Calculated properties

formula	symmetry	system	method	remark	result
Hf3SiN	Cmcm	(110) surface, 9.6 Å film	optB88-vdW	-	work function 3.85 eV
In2AlTe4	I-42m	-	r2SCAN-L	doubtful: it relaxed to a cell whose proportions differ from the given one's by over 8%	density of states within about 0.4 eV of the Fermi level 0.321 states/eV per atom
CdTe	Pnma	(001) surface, 11.5 Å film	LDA	doubtful: it includes the strain energy of another functional's geometry	surface energy 0.17 J/m²
NaTaOCl4	C2/m	-	r2SCAN+rVV10	-	energy of formation -2.08 eV per atom
FePt2(0 0 1) surface	I4/mmm	film thickness 11.3 Å	PBEsol+DMFT	-	largest lasting moment of a d shell in the paramagnet 2.691 μB; largest instantaneous moment of a d shell 2.894 μB
ScCu2Al	Fm-3m	neutral Cu-on-Al antisite, 32-atom cell, from the pure elements	vdW-DF-cx	doubtful: it includes the strain energy of another functional's geometry	defect formation energy 1.32 eV
ordered GaAs0.8Sb0.2	I-4	Zn dopant on a Ga site (next to 4 As), substituted fraction x = 1/20	r2SCAN	doubtful	substitution energy 0.55 eV
Mg2HgZn3Te6	P3m1	As dopant on a Te site (site 1 of 6), substituted fraction x = 1/18	PBEsol	-	lattice constant a 4.381 Å; lattice constant c 21.85 Å; mean distance from the doped site to its 4 nearest neighbours 2.470 Å; change in volume per atom -1.581 %
Ti5TaRu6(0 0 1) surface	Immm	film thickness 19.5 Å	HSE06	-	calculated band gap 0.00 eV
Y2CSe	P6_3/mmc	Si dopant on a C site, substituted fraction x = 1/8	r2SCAN	-	lattice constant a 3.812 Å; lattice constant c 13.31 Å; mean distance from the doped site to its 6 nearest neighbours 2.720 Å; change in volume per atom 2.997 %
NiAl2Ru2	P4/m	-	PBEsol	-	energy of formation -0.48 eV per atom
BaCuBi	I4_1md	-	r2SCAN+SOC	doubtful: it includes the strain energy of another functional's geometry	energy of formation -0.61 eV per atom